DFT results

Task: estimate the r2SCAN result for Nd3ReO7 (Cmcm) (remark: has imaginary modes).
Answer: most imaginary phonon frequency -75 cm-1 and highest phonon frequency 771 cm-1